formula & symmetry & case & method & remark & initial-state Mg 2p binding-energy shift from the perfect crystal (mean over 4 atoms 2.5 Å from the defect's centre) [eV] & initial-state Mg 2p binding-energy shift from the perfect crystal (one atom 3.4 Å from the defect's centre) [eV] \\
\hline
MgO & Fm$\bar{3}$m & O vacancy next to a Na dopant on a Mg site (V$_{O}$–Na$_{Mg}$), charge +1 & DFT (r2SCAN) & such values missed their lab check, which had only other elements; the frozen core may make Mg's shifts 10 to 20% too large & 0.68 & 0.79 \\